Simulation summary

ωB97X-D3(BJ) run on gas-phase reaction Hf(CH3)2Cp2 + B(OH)(OSiH3)2 → Hf(OB(OSiH3)2)(CH3)Cp2 + CH4, second reactant: a molecular model of boron's hydroxyl; surface modeled: silica finished: reaction entropy ΔSr (298 K, 1 bar) = -57.1 J/(mol K), zero-point energy correction to the reaction enthalpy = 1.0 kJ/mol
ωB97X-D3(BJ) run on the gas-phase silylation TaI5 + SiH2Cl2 → Ta(SiHCl2)I4 + HI finished: reaction entropy ΔSr (298 K, 1 bar) = -12.9 J/(mol K), zero-point energy correction to the reaction enthalpy = -6.7 kJ/mol
ωB97X-D3(BJ) run on ligand redistribution Rh(CH2CHCH2)(CO)2(g) + SiH2Cl2(g) → RhCl(CO)2(g) + SiH2ClCH2CHCH2(g) finished: reaction entropy ΔSr (298 K, 1 bar) = 33.0 J/(mol K), zero-point energy correction to the reaction enthalpy = -1.8 kJ/mol
ωB97X-D3(BJ) run on gas-phase reaction HfCl4 + SiH3OH → Hf(OSiH3)Cl3 + HCl, second reactant: a molecular model of a lone silanol, in its smallest model; surface modeled: silica finished: reaction entropy ΔSr (298 K, 1 bar) = 3.0 J/(mol K), zero-point energy correction to the reaction enthalpy = -9.1 kJ/mol
ωB97X-D3(BJ) run on gas-phase reaction between MoO2Cl2 and H2 yielding the addition product MoH(O)(OH)Cl2 finished: reaction entropy ΔSr (298 K, 1 bar) = -109.7 J/(mol K), zero-point energy correction to the reaction enthalpy = 21.3 kJ/mol
ωB97X-D3(BJ) run on ligand redistribution IrCl(CO)3(g) + BH3(g) → IrH(CO)3(g) + BH2Cl(g) finished: reaction entropy ΔSr (298 K, 1 bar) = 21.0 J/(mol K), zero-point energy correction to the reaction enthalpy = 1.4 kJ/mol
ωB97X-D3(BJ) run on the gas-phase reaction Al(CH3CH(CH3)O)(CH3)2 + Si(OH)2(OSiH3)2 → Al(OSi(OH)(OSiH3)2)(CH3CH(CH3)O)(CH3) + CH4, second reactant: a molecular model of a geminal silanol; surface modeled: silica (remark: the new group bends back onto the metal, which a surface may not allow) finished: reaction entropy ΔSr (298 K, 1 bar) = -112.7 J/(mol K), zero-point energy correction to the reaction enthalpy = 7.4 kJ/mol
ωB97X-D3(BJ) run on the gas-phase abstraction Ru(chd)(CO)3 + CH3 → Ru(cyclo[CH2CHCHCHCHCH])(CO)3 + CH4, chd: 1,3-cyclohexadiene finished: reaction entropy ΔSr (298 K, 1 bar) = 12.5 J/(mol K), zero-point energy correction to the reaction enthalpy = 2.5 kJ/mol
ωB97X-D3(BJ) run on gas-phase reaction Al(CH3)3 + Si(NH2)(OSiH3)3 → Al(NHSi(OSiH3)3)(CH3)2 + CH4, second reactant: a molecular model of an amino group on oxide; surface modeled: silicon oxynitride (remark: the new group bends back onto the metal, which a surface may not allow) finished: reaction entropy ΔSr (298 K, 1 bar) = -73.1 J/(mol K), zero-point energy correction to the reaction enthalpy = 4.9 kJ/mol
ωB97X-D3(BJ) run on gas-phase reaction between MoO2I2 and H2 yielding the addition product MoH(O)(OH)I2 finished: reaction entropy ΔSr (298 K, 1 bar) = -106.8 J/(mol K), zero-point energy correction to the reaction enthalpy = 21.2 kJ/mol
ωB97X-D3(BJ) run on gas-phase protolysis Pt(acac)2 + N2H4 → Pt(NH2NH)(acac) + Hacac, Hacac: acetylacetone (enol), acac: acetylacetonate finished: reaction entropy ΔSr (298 K, 1 bar) = 39.1 J/(mol K), zero-point energy correction to the reaction enthalpy = 0.2 kJ/mol
ωB97X-D3(BJ) run on the gas-phase reaction Ti(N(CH3)2)4 + cyclo[CH2SiH2CH2SiH2] → Ti(CH2SiH2CH2SiH2N(CH3)2)(N(CH3)2)3, second reactant: a molecular model of a carbosilane ring of two Si; surface modeled: a low-k organosilicate finished: reaction entropy ΔSr (298 K, 1 bar) = -175.3 J/(mol K), zero-point energy correction to the reaction enthalpy = 8.4 kJ/mol
ωB97X-D3(BJ) run on gas-phase reaction Co(tmeda)Cl2 + BH3 → CoH(tmeda)Cl + BH2Cl, tmeda: tetramethylethylenediamine finished: reaction entropy ΔSr (298 K, 1 bar) = 25.0 J/(mol K), zero-point energy correction to the reaction enthalpy = -2.3 kJ/mol
ωB97X-D3(BJ) run on gas-phase oxidative addition Rh(EtCp)(CO) + HCl → RhH(EtCp)Cl(CO) finished: reaction entropy ΔSr (298 K, 1 bar) = -157.0 J/(mol K), zero-point energy correction to the reaction enthalpy = 12.9 kJ/mol
ωB97X-D3(BJ) run on gas-phase silyl group transfer between SiH2I2 and Si2H6 producing SiH3SiH2I and SiH3I finished: reaction entropy ΔSr (298 K, 1 bar) = 11.3 J/(mol K), zero-point energy correction to the reaction enthalpy = 0.8 kJ/mol
ωB97X-D3(BJ) run on gas-phase ligand exchange NbH3Cp2 + SiH3N(CH3)2 → NbH2(N(CH3)2)Cp2 + SiH4 finished: reaction entropy ΔSr (298 K, 1 bar) = -30.7 J/(mol K), zero-point energy correction to the reaction enthalpy = -4.5 kJ/mol